First-principles data

CH2CHCO adsorbed on the Rh (111) facet was studied in RPBE//rev-vdW-DF2 (remark: the same calculation in rev-vdW-DF2 missed its lab check), where its formation energy taking CH4(g), H2O(g) and H2(g) as reference states equals 4.18 eV.
Within DFT (PBEsol), strontium titanium trioxide (Pm-3m, cubic) (cubic perovskite, (110)[1-10] shear, remaining stress components relaxed) (remark: the same calculation in r2SCAN missed its lab check; in r2SCAN the structure is unstable, or nearly so, even before it's strained; earlier instabilities weren't tested) is found to have an ideal shear strength τ_max (first peak of true stress vs. strain) of 22.9 GPa.
Within PBE0-D4//rev-vdW-DF2, gaseous GaC7H17O2 in the saturated vapor over solid Ga2(mmp)2(Me)4 (hypothetical molecular crystal built by substitution into the In analogue's structure, P21/c, 2 f.u. per primitive cell) (remark: the same calculation in rev-vdW-DF2 missed its lab check on differences between like compounds; melting and decomposition are ignored; this method overstates metal-organics' vapor pressures, on average over tenfold) is found to have a mole fraction at the temperature giving a vapor pressure of 1 Torr of 8.4e-05.
Within transition-state theory on rev-vdW-DF2//r2SCAN+rVV10, the reaction O-H* + Mo(NMe2)4 → O-Mo(NMe2)3* + HNMe2 (Mo(NMe2)4 = tetrakis(dimethylamido)molybdenum) on a-SiO2 (4.1 OH/nm²) (1.45 nm² surface unit cell, gas-phase pressure of 10 Pa) (remark: this method missed its lab check on sticking probabilities; an upper limit; no saddle was found; one patch of a glass that a learned potential made; the slab has a lower form) is found to have a log10 of the reactive sticking probability at 250 °C of 0.0.
Within HSE06-D3(BJ) on r2SCAN+rVV10 geometries, a bilayer of α-In2Se3-type In2S3 (fourfold side up) on α-In2Se3-type In2S3 (fourfold side down) midway between AbBcA BcAaB and AbBcA CaBbC stacking (site order: bottom to top, uppercase = anion) (remark: not checked against measurements; sensitive to the layer spacing, which this method didn't relax) is found to have an energy relative to AbBcA BcAaB stacking of 31.97 meV per unit cell.
the gas-phase reaction SiH2Cl2 + NH3 → SiHCl2(NH2) + H2 was studied in r2SCAN-D4//PBE0-D3(BJ), where its enthalpy change of the reaction at 298 K equals -62.7 kJ mol⁻¹.
Within B3LYP-D4/C-PCM, the second saddle point along the reaction path for Si–O bond rupture by HF in water-solvated Si(OH)3-OSiH3 (cluster model for SiO2) (3 further explicit waters, etchant at 1 mol/L, associative path; at this point: H transfer) is found to have a Si–O(leaving group) distance of 1.822 Å and an absolute value of the imaginary frequency of 513 1/cm.
An O atom (bonded to 2 In, 1 Ga and 1 Zn; 2.88 Å from the defect) at interstitial H (charge -1; as H on metal; nearest metals Zn at 1.7 Å, In at 1.9 Å, Zn at 2.5 Å, In at 2.9 Å and Zn at 3.2 Å) in amorphous In-Ga-Zn oxide (In:Ga:Zn = 1:1:4) was studied in DFT (r2SCAN) (remark: not checked against measurements; a learned potential made the glass; usually not the lowest form at this charge; without the cell's charged background, about 0.2 eV higher per unit of positive charge; with the core hole its sign may differ), where its initial-state contribution to the O 1s binding energy shift from the average over O atoms in the defect-free film equals -0.30 eV and its ΔE_B(O 1s, initial state) with respect to the same site in the defect-free cell equals 0.08 eV.